Computed values

## wurtzite GaN [P63mc], As on N's site next to Ca on Ga's site, in its lowest form at each charge
DD-r2SCAN results
remark: not checked against measurements
Ω_rel for q = +2 with EF at the valence-band maximum: 24.9 Å³
ΔV_rel (q = +2, EF = EC): 36.9 Å³
dΔE_f/dε for (001) in-plane biaxial strain (positive in tension), q = +2, εF = 0 at the VBM: -474 meV/%
strain derivative of the defect formation energy for uniaxial stress along [100] (tensile strain positive), charge state +2, EF at the VBM, minimum over defect orientations: -236 meV/%
strain coefficient of the formation energy (tension positive) for uniaxial loading along [100] with free lateral relaxation, most positive over orientations, charge +2, Fermi level at EV: -40 meV/%

## one Ga atom on free-standing pristine monolayer 1T-PtSe2
HSE06+rVV10 on r2SCAN+rVV10 geometries results
remark: the same calculation in r2SCAN+rVV10 missed its lab check; may not be converged; at its deepest site the atom has taken the place of one Pt, which it pushed off
Eb at the lowest-energy site, relative to the free atom (positive = bound): 2.68 eV

## bare (110)-oriented tantalum surface, ordered monolayer of the phosphonic acid C2H7O3P (R-PO(OH)2 → RPO3H* + ½ H2, R = ethyl), 2-molecule cell, 3.72 molecules/nm²
BEEF-vdW on rev-vdW-DF2 geometries results
remark: not checked against measurements
energy change per molecule on reaction of the gas with the uncoated surface (negative if energy is released): -2.64 eV
work function of the bare surface: 5.00 eV

## α-quartz (SiO2) (0001) with 9.7 geminal silanols per nm² and 2.8 per nm² of added HF, one impact of a neutral 25 eV Ar atom, along the normal, aimed 0.1 Å from the highest Si atom, closest distance of the line 1.57 Å to H 1.6 Å above the top and 1.78 Å to O 1.6 Å above the top, with the slab at 0 K, depths taken from the host's highest atom, positive beneath, negative above
r2SCAN molecular dynamics results
remark: the total energy wasn't well conserved; one trajectory, not a mean
kinetic energy of the target slab 392.4 fs into the simulation: 5.11 eV
kinetic energy of the target slab 554.4 fs into the simulation: 3.77 eV

## ZnSe (F-43m) with N on 3.12% of the Se sites (6.9×10²⁰ cm⁻³), periodic array of neutral dopants, at the undoped r2SCAN lattice, no spin-orbit coupling
LAK on r2SCAN geometries results
remark: not checked against measurements
scattering potential of the dopant for valence band holes (product of cell volume and r.m.s. matrix element, wave vector change 0.55 Å⁻¹, 0.19 eV from the band edge): 32 eV Å³

## a-Ta2O5 (4.7 OH/nm²), Ti atom (in C4H12N2Ti; bonded to 2 N, and to 3 O of the surface) of the adsorbed product of the step O-H* + O-Ti(NMe2)3* → (O)2Ti(NMe2)2* + HNMe2 (earlier: Ti(NMe2)4 binds at O-H and loses NMe2 as HNMe2), coverage = 0.79/nm2
r2SCAN ΔSCF on r2SCAN+rVV10 geometries results
remark: its lab check passed, but had no case like this; one small patch, and a learned potential made the glass; the surface is metastable, as it has a lower form; its calibration, in a metal, may not carry over; the product may have lower forms; less sure for a transition metal in a compound
Ti 2p3/2 binding energy (referenced to the vacuum level of the adsorbate-free surface, calibrated to one measured line): 460.95 eV

## near-interface H interstitial in the o-Hf0.5Zr0.5O2(100)/a-Al2O3 stack, 0.1 Å into the amorphous Al2O3 from interface 1, bonded to 1 O at charge +1, bonded to 2 Al at charge -1, Fermi level at the VBM of orthorhombic Hf0.5Zr0.5O2, against H2 molecules
r²SCAN results
remark: one site in one model; the H stays a proton, with its electrons on the stack's own atoms; not checked against measurements
formation energy for a defect charge of 0: 2.02 eV

## C adatom on Rh(100)
r2SCAN+rVV10 results
remark: the program warned about an electronic state
nearest-neighbour distance to Rh at the preferred adsorption site: 1.98 angstrom
perpendicular height over the clean surface's highest atom, in the most favorable site: 0.29 angstrom
q_Bader at the most stable adsorption site: -0.58 e
abs(ms) of the adatom from Hirshfeld partitioning, lowest-energy adsorption site: 0.00 Bohr magnetons

## gaseous WCp(CO)2(NO), name: dicarbonyl(cyclopentadienyl)(nitrosyl)tungsten
G0W0@ωB97X-D3(BJ)//ωB97X-D3(BJ) results
remark: not checked against measurements
binding energy of occupied level 19, counted from the highest, with levels of like energy grouped: 23.4 eV
binding energy of occupied level 20, counted from the highest, with levels of like energy grouped: 27.8 eV
binding energy of occupied level 21, counted from the highest, with levels of like energy grouped: 34.0 eV
binding energy of occupied level 22, counted from the highest, with levels of like energy grouped: 34.7 eV

## B diffusion along the coincidence interface of Rh(111) with Si-terminated 3C-SiC(111), domain-matched at 4:3 surface unit cells, 30° twist, SiC carrying strains of 0.7% and 0.7%
r²SCAN results
remark: this method missed its lab check; an idealized interface
barrier to interstitial diffusion of B along [-101]: 1.59 eV
barrier to interstitial diffusion of B along [1-21]: 1.59 eV

## amorphous In-Ga-Zn oxide (In:Ga:Zn = 1:1:4), O atom (bonded to 2 In and 2 Zn at 2.00 to 2.20 Å), defect-free, quenched sample 6
r2SCAN with semicore states results
remark: such values missed their lab check; a learned potential made the glass
¹⁷O C_Q: 2.36 MHz

## F-43m CdTe host with chlorine incorporated at 6.25% of the tellurium lattice positions (9.0×10²⁰ cm⁻³), periodic doping, neutral charge state, lattice vectors held at pristine r2SCAN+rVV10 values, SOC off
LAK on r2SCAN geometries results
remark: not checked against measurements; the sampled k-points may miss some valleys
Fermi level position above the CBM (pristine host, same electron density, compensating jellium): 1.094 eV

## Bi-substituted Σ7 (321)[-111] symmetric tilt GB of fcc Au, 44-site bicrystal (narrowest width 5.1 Å, GBs 12 Å apart) with one Bi per 0.32 nm² of GB, stretched normal to the GB plane at 0 K with the lateral cell vectors frozen, strain defined with respect to the clean GB cell's length
r²SCAN results
length of the most elongated Au–Au bond at 0% strain: 3.04 angstrom
largest void radius r_void to the nearest atomic center at ε = 0%: 2.2 angstrom
largest void radius r_void to the nearest atomic center at ε = 18%: 2.7 angstrom
largest in-plane relative displacement of adjacent atoms at 18% strain: 2.6 angstrom

## cubic columbium (Nb) [Im-3m], Cu_Nb at the 1/2⟨111⟩ screw dislocation, dislocation with b = 1/2⟨111⟩ lying along ⟨111⟩, defect–image distance 8.5 Å along the line
r2SCAN on PBEsol geometries results
remark: this method missed its lab check in other metals
dislocation binding energy Eb (Eb > 0 means attraction): 0.11 eV

## 4H-carborundum [P63mc], iron interstitial defect, 4H polytype, charge +2, atom: C with 4 Si at 1.92 to 1.95 Å and 1 Fe at 2.18 Å, 2.2 Å from the defect
r²SCAN results
C Bader charge q (ground state): -2.54 e
change in C Bader charge relative to the perfect crystal: 0.19 e

## cubic Al4Sb3As [P-43m], aluminum-site zinc, ordered phase of the alloy
r2SCAN+rVV10 results
net atomic charge of Zn from Bader analysis, defect charge state 0: 0.40 e
net atomic charge of Zn from Bader analysis, defect charge state -1: 0.41 e

## substitutional Ru on the W site with an adjacent H adatom in freestanding single-layer 2H-WSe2
HSE06 results
remark: the same atoms are lower as another defect; such values missed their lab check
transition level ε(+1/0) measured from the VBM: 0.76 eV
transition level ε(+1/0) measured down from the CBM: 1.31 eV
position of the +1/0 defect transition level relative to E_vac: -4.71 eV
transition level ε(0/-1) measured from the VBM: 1.54 eV
transition level ε(0/-1) measured down from the CBM: 0.54 eV
position of the 0/-1 defect transition level relative to E_vac: -3.94 eV

## Ga2O3 in the amorphous phase, Ga atom (bonded to 4 O; 3.55 Å from the defect) at interstitial H (charge -1; as H on metal; nearest metals Ga at 1.6 Å, Ga at 2.0 Å, Ga at 3.1 Å, Ga at 3.6 Å and Ga at 3.6 Å)
r²SCAN results
remark: such values missed their lab check; a learned potential made the glass; usually not the lowest form at this charge; the sign means little, as η is near 1
⁷¹Ga NMR quadrupolar coupling parameter C_Q: -22.4 MHz
EFG asymmetry parameter η: 0.94

## ZrC [Fm-3m], Cr migration by the vacancy mechanism, on Zr's site, paired with a vacancy of Zr
PBEsol on r2SCAN geometries results
remark: not checked against measurements
solute–vacancy binding energy (positive = attractive): 2.15 eV

## reaction HfH(cyclo[CCHCHCHCH])(Cp)* → Hf(cyclo[CCHCHCHCH])(Cp)* + H* on Hf/N-terminated HfN(100)
harmonic transition-state theory on optB88-vdW//rev-vdW-DF2 results
remark: the same calculation in rev-vdW-DF2 missed its lab check on barriers
log10 kf(200 °C) in s⁻¹: 1.3
log10 kf(300 °C) in s⁻¹: 3.5
log10 kf(400 °C) in s⁻¹: 5.0
log10 of the backward rate constant in site⁻¹ s⁻¹ at 300 °C and unit coverages: 7.1

## the aqueous cleavage of the Si-O bond of Si(CH3)(OH)2-OSiH3 (a cluster model of a low-k organosilicate) by acid hydrolysis with H3O⁺, 4 further explicit waters, etchant at 1 mol/L, associative path
ωB97M-V/C-PCM//B3LYP-D4 results
remark: this method missed its lab check; in ωB97M-V/SMD it lies below a neighboring minimum, so is no barrier from that side; probably too high, as the hydronium must stay beside the bond
ΔG‡(TS1) relative to separated reactants (Si–O formation + 2 H transfers, 25 °C): 77.6 kJ mol⁻¹

## orthorhombic hafnium(IV) oxide (HfO2) [Pca21], hafnium-site titanium adjacent to oxygen-site fluorine, charge +2, spin 1/2, on the O site with 3 Hf at a mean 2.10 Å, about C1 symmetry, nucleus: F with 2 Hf at 2.10 to 2.22 Å and 1 Ti at 2.47 Å, part of the defect, 2.77 Å from the atom with the most spin
PBEsol on HSE06 geometries results
remark: the electron may be partly the host's own
Voronoi atomic spin population ρ: -0.001 electrons

## bulk SnF4 crystal [I4/mmm], etch reaction SnF4(s) + 4 NH3(g) → Sn(NH2)4(g) + 4 HF(g)
HSE06-D3(BJ)//r2SCAN+rVV10 results
remark: only r2SCAN+rVV10 has a lab check's verdict
overall reaction energy per removed atom: 3.65 eV

## cubic Zr3Al [Pm-3m], aluminum vacancy adjacent to a carbon interstitial defect
GGA-PBEsol results
remark: not checked against measurements; probably only metastable against splitting into two defects
defect formation energy relative to the lowest-energy C site at the Zr-rich limit where a native defect becomes spontaneous: 2.22 eV
defect formation energy relative to the lowest-energy C site at the Al-rich limit where a native defect becomes spontaneous: 3.52 eV
relative formation energy of C (most stable site = 0) at chemical potentials midway between the two limits: 2.87 eV